First-principles data

- A-lanthanum oxide, Va_{O}-Y_{La}, charge -1, spin 1/2, on the O site with 6 La at a mean 2.73 Å, about C1 symmetry, nucleus: La with 7 O at 2.31 to 2.76 Å, 3.96 Å from the atom with the most spin: DD-PBE0 on HSE06 geometries (remark: this charge is never the stable one; the defect's images may have set the spin's place; the isotropic part lacks core polarization) ¹³⁹La Fermi contact hyperfine coupling 15.9 MHz, ¹³⁹La dipolar hyperfine term A_dip (A∥ = A_iso + 2A_dip) 0.29 MHz
- hafnium oxide [Pca21, orthorhombic], Mg_{Hf}-La_{Hf}, charge 0, spin 1/2, about C1 symmetry, nucleus: La with 8 O at 2.19 to 2.99 Å, part of the defect, 4.04 Å from the atom with the most spin: r2SCAN on HSE06 geometries (remark: the electron may be partly the host's own; the isotropic part lacks core polarization) ¹³⁹La Fermi contact hyperfine coupling 0.62 MHz, ¹³⁹La dipolar hyperfine term A_dip (A∥ = A_iso + 2A_dip) 1.80 MHz